Simulation summary

Within HSE06, WV2SiC4 (P3m1) is found to have a calculated E_gap of 0.00 eV.

Within HSE06, WMoSiGe3 (Cm) is found to have a lowest ω_opt(Γ) (< 0 if imaginary) of 126.0 cm^-1.

Within HSE06, YNiB2 (Amm2) (ε_[100] = +2.25%, uniaxial) (remark: without LO-TO splitting) is found to have a top zone-centre optical mode of 1030 cm^-1.

Within MACE-MPA-0+D3(BJ) (machine-learned potential), CdZn4S2Te3 (R3m) (+1.6% (10-10) biaxial strain) is found to have a strain-induced change in total energy of 3.346 meV/atom and an average in-plane stress (tensile positive) of 1.287 GPa.

Within r²SCAN, BiGaF6 (R-3) is found to have a static relative permittivity of 9.8.

LuScGe2O7 (C2) was studied in r²SCAN+rVV10, where its calculated E_gap equals 4.70 eV.

BaSrHgSb2 (Cmc21) was studied in HSE06, where its volume per atom equals 35.4 Å3/atom.

Within PBEsol on HSE06 bands + SOC, SnSiGe2 (P-4m2) (remark: doubtful) is found to have a μh (∥ c, 300 K) of 2677 cm²/(V s) and a hole mobility perpendicular to the strained plane at 300 K of 2677 cm²/(V s).

Ba2Mg2TeSe3 (Pm) was studied in r²SCAN, where its average distance between Te and its 3 nearest neighbours equals 2.982 angstrom and its average distance between Se and its 3 nearest neighbours equals 2.868 angstrom.

Ru2RhNiAl4 (Pmm2) was studied in optB86b-vdW, where its volume per atom equals 13.0 Å3/atom.

Hf3ZrTi2Au3Cu3 (Cmm2) was studied in r²SCAN, where its density of states within about 0.4 eV of the Fermi energy equals 0.518 states/eV per atom, its maximum zone-centre vibrational frequency of the computational cell equals 251.8 cm^-1 and its alloy formation enthalpy from the P4mm parent compounds HfTiAuCu and HfZrAuCu equals 9.043 meV/atom.

BaMgBiF (P4/nmm) (-2% (001) biaxial strain) was studied in PET-MAD-S 1.6 (machine-learned potential), where its volume per atom equals 26.5 Å3/atom.

InPt2Te3 (P-3m1) was studied in GGA-PBEsol, where its (ρλ)_ab equals 11.80 10⁻¹⁶ Ω m², its ρλ figure of merit for c-axis transport equals 15.12 10⁻¹⁶ Ω m², its Poisson's ratio (Hill) equals 0.319, its speed of sound (longitudinal, polycrystalline) equals 3.295 km/s, its polycrystalline shear wave velocity equals 1.700 km/s and its θD from elastic constants equals 197.7 K.

B2CS (I-42d) was studied in GGA-PBEsol, where its formation energy from the elements equals -0.25 eV/atom.

Sr3PdAs4 (Immm) was studied in MACE-MPA-0 (machine-learned potential), where its formation energy from the elements equals -0.89 eV/atom.

RbKZn2Bi2 (P-3m1) was studied in GGA-PBEsol (remark: without LO-TO splitting), where its top zone-centre optical mode equals 172 cm^-1.

Ag3CuIn2 (Pm) was studied in GGA-PBEsol (remark: doubtful), where its density of states within about 0.4 eV of the Fermi energy equals 0.255 states/eV per atom.

Ba2Pt3 (R-3m) was studied in LDA, where its density of states within about 0.2 eV of the Fermi energy equals 0.321 states/eV per atom.

Ga3P2As (P3m1) (-2.25% biaxial strain in the (0001) plane) was studied in WC, where its calculated E_gap equals 1.05 eV.

GaS (Fmm2) was studied in r²SCAN+D3(BJ), where its lowest ω_opt(Γ) (< 0 if imaginary) equals 71.65 cm^-1.

Mg2HgZn3O6 (P3m1) was studied in HSEsol, where its electron effective mass equals 0.34 m0.

Within GGA-PBEsol, AgZn2I5 (P1) (remark: without LO-TO splitting) is found to have a top zone-centre optical mode of 209 cm^-1.

Within vdW-DF-C09, Ta2P2TeSe (C2) is found to have a density of states within about 0.4 eV of the Fermi energy of 0.426 states/eV per atom.

Within HSE06, CsSiO6I (P312) (remark: without LO-TO splitting) is found to have a top zone-centre optical mode of 792 cm^-1.

CdHg3ZnS5 (R3m) was studied in HSE06, where its electron effective mass equals 0.10 m0.

Cd5Se3Te2 (Immm) was studied in GGA-PBEsol, where its volume per atom equals 24.2 Å3/atom.

Within PET-MAD-S 1.6 (machine-learned potential), Sr2AuCuAs2 (P-6m2) (remark: without LO-TO splitting) is found to have a top zone-centre optical mode of 181 cm^-1.

Within HSE06+D3, β-mercury(II) iodide (at p = 2 GPa) (remark: without LO-TO splitting) is found to have a top zone-centre optical mode of 198 cm^-1. In experiments on HgI2 (red, P42/nmc) at ambient pressure, the highest zone-centre phonon is 144 cm⁻¹ (single crystal, B1g mode; some weaker modes not observed, Raman).

Within GGA-PBEsol, Ra2LuBiO6 (Fm-3m) is found to have a formation energy from the elements of -2.45 eV/atom.

Within r²SCAN, SrCa2P2 (P-3m1) is found to have a harmonic average of the effective mass of holes over crystal directions of 0.781 m0, a G_VRH of 25.17 GPa, a Young's modulus (Voigt–Reuss–Hill average) of 63.41 GPa, a second-order elastic constant C11 of 81.26 GPa and a second-order elastic constant C12 of 35.52 GPa.

Within LDA, Ti3NbAl4 (C2) (remark: doubtful: the average over energy may be far from the value at the Fermi level itself, and can even change the other way) is found to have a density of states within about 0.2 eV of the Fermi energy of 0.814 states/eV per atom.

germanium monoselenide (GeSe) (R-3m) (shear strain of +3.6% between the [1-100] and [11-20] directions) was studied in rVV10, where its lowest ω_opt(Γ) (< 0 if imaginary) equals 49.91 cm^-1.